Calculated properties

We ran r2SCAN+rVV10 on a single Ta adatom on bare TiN(100) (remark: the program warned about an electronic state) and found that its shortest adatom–N bond length at the global-minimum site is 1.90 angstrom, its height above the topmost atom of the clean surface at the most stable adsorption site is 1.79 angstrom, its Bader partial charge at the energetically preferred site is 0.10 e and its magnitude of the Hirshfeld atomic spin population N↑ − N↓ of the adatom at the minimum-energy site is 0.00 μ_B.